Be1 Cd1 Te2 (I-42d) was studied in r2SCAN meta-GGA, where its volume equals 28.2 Å³/atom.
C15 TmPt2 was studied in r2SCAN meta-GGA, where its density equals 17.02 g/cm³, its energy above competing phases equals 70 meV/atom and its states at Fermi level equals 0.56 per eV per atom.
Within r2SCAN+rVV10, O6 Th1 Ti2 (C2/m) is found to have a density of 6.12 g/cm³, an energy above competing phases of 10 meV/atom and a cohesive energy of 7.36 eV/atom. Experiment gives it a density of 6.08 g/cm³ (synthetic, solid-state reaction at 1610 C, X-ray diffraction).
Within r2SCAN+rVV10, H6 Na2 O6 Sn1 (R-3) is found to have a volume of 9.2 Å³/atom.